| Crystal | Space group | Case | Method | Remark | Result |
|---|---|---|---|---|---|
| Cd$_{2}$GeAs$_{4}$ | Pnma | vanadium at the Cd position, 1/8 substitution | DFT (PBEsol) | doubtful: the moment doesn't fit the electron count, so bands are partly filled on this k-mesh | computed gap between filled and empty levels 0.000 eV |
| sodium zinc tin sulfide (Na$_{2}$ZnSn$_{2}$S$_{6}$) | Fdd2 | Sb at the Sn position (Sb$_{\mathrm{Sn}}$), 1/8 substitution | vdW-DF2 | - | computed gap between filled and empty levels 0.000 eV |
| Hg$_{2}$Zn$_{2}$Se$_{3}$Te | R3m | Sb at the Te position (Sb$_{\mathrm{Te}}$), 1/4 substitution | DFT (PBEsol) | doubtful: the moment doesn't fit the electron count, so bands are partly filled on this k-mesh | computed gap between filled and empty levels 0.000 eV |
| cadmium zinc telluride (CdZn$_{2}$Te$_{3}$) | Cmc2$_{1}$ | As at the Te position (As$_{\mathrm{Te}}$) (next to 1 Cd and 3 Zn), 1/18 substitution | HSE06 hybrid DFT | - | computed gap between filled and empty levels 0.000 eV |
| HfPdSi | Pnma | neutral Al interstitial, 24-atom cell | HSE06 hybrid DFT | - | computed gap between filled and empty levels 0.000 eV |
| Ga$_{7}$AlAsSb$_{7}$ | R3m | neutral Al antisite on the Ga site (Al$_{\mathrm{Ga}}$) (site 2 of 7), cell size N$_{atoms}$ = 48 | DFT (PBEsol) | - | computed gap between filled and empty levels 0.000 eV |
| Hf2Zr2SSe7 | P3m1 | neutral S vacancy, 48-atom cell | r2SCANh | doubtful: the moment doesn't fit the electron count, so bands are partly filled on this k-mesh | computed gap between filled and empty levels 0.000 eV; net spin moment of the cell 1.5 μB; largest spin moment on one atom 0.169 μB |
| In$_{2}$Ga$_{5}$As$_{6}$Sb | Imm2 | neutral As monovacancy (V$_{\mathrm{As}}$) (site 6 of 6), cell size N$_{atoms}$ = 28 | HSE06 hybrid DFT | - | computed gap between filled and empty levels 0.000 eV |
| InGaPSb | P3m1 | As at the Sb position (As$_{\mathrm{Sb}}$), 1/9 substitution | AM05 | - | computed gap between filled and empty levels 0.026 eV |
| Cu2ZnSnS4 | Pmn21 | - | HSE06 hybrid DFT | - | computed gap between filled and empty levels 1.339 eV |
| TlSe-type InGaTe$_{2}$ | I4/mcm | Au at the In position (Au$_{\mathrm{In}}$), 25% Au-doped | WC | - | computed gap between filled and empty levels 0.000 eV |
| CsAgTeS$_{3}$ | P2$_{1}$/c | Mg at the Ag position (Mg$_{\mathrm{Ag}}$), 1/4 substitution | DD-RSH-CAM | - | computed gap between filled and empty levels 0.000 eV; largest spin moment on one atom 0.149 μB |
| Ga2B5N6As | Cm | neutral N vacancy (site 5 of 6), 42-atom cell | HSE06 hybrid DFT | - | computed gap between filled and empty levels 0.000 eV |
| CuSiO$_{3}$ | Pmma | Ti at the Si position (Ti$_{\mathrm{Si}}$), 12.5% Ti-doped | rVV10 | not the ground state | computed gap between filled and empty levels 0.457 eV |
| potassium telluride (K$_{2}$Te$_{5}$) | C2/m | Br at the Te position (Br$_{\mathrm{Te}}$) (4-fold site), 1/20 substitution | MS0 | - | computed gap between filled and empty levels 0.000 eV |
| GaAl$_{5}$P$_{3}$Sb$_{3}$ | Pmm2 | neutral Ga antisite on the P site (Ga$_{\mathrm{P}}$) (site 2 of 2), cell size N$_{atoms}$ = 24 | DFT-LDA | - | computed gap between filled and empty levels 0.000 eV |
| CaLa2ThN4 | I4/mmm | Lu substituting for Th, 1 in 4 | DFT (PBEsol) | - | computed gap between filled and empty levels 0.000 eV |
| In$_{2}$Al$_{6}$As$_{3}$Sb$_{5}$ | R3m | - | GAM | - | computed gap between filled and empty levels 0.000 eV |
| LaZnSbS | R-3m | Ca at the La position (Ca$_{\mathrm{La}}$), 1/8 substitution | optPBE-vdW | - | computed gap between filled and empty levels 0.000 eV |
| Ga$_{3}$AlN$_{2}$P$_{2}$ | P3m1 | Se at the N position (Se$_{\mathrm{N}}$) (next to 1 Al and 3 Ga), 1/8 substitution | WC | - | computed gap between filled and empty levels 0.000 eV |
| In$_{7}$P$_{2}$As$_{2}$Sb$_{3}$ | Cm | C at the As position (C$_{\mathrm{As}}$) (site 2 of 2), 1/6 substitution | HSE06 hybrid DFT | - | computed gap between filled and empty levels 0.000 eV |
| InGa$_{3}$Se$_{2}$S$_{2}$ | P-3m1 | Ge at the Ga position (Ge$_{\mathrm{Ga}}$) (next to 1 Ga and 3 Se), 1/18 substitution | HSE06+D3(BJ) | - | computed gap between filled and empty levels 0.000 eV; largest spin moment on one atom 0.135 μB |
| LiFeSiO$_{4}$ | Pc | neutral O monovacancy (V$_{\mathrm{O}}$) (site 3 of 4), cell size N$_{atoms}$ = 28 | HISS | - | computed gap between filled and empty levels 2.347 eV; net spin moment of the cell 18 μB; largest spin moment on one atom 4.091 μB |
| α-PbO$_{2}$ | Pbcn | Si at the Pb position (Si$_{\mathrm{Pb}}$), 1/8 substitution | DFT (PBEsol) | - | computed gap between filled and empty levels 0.000 eV |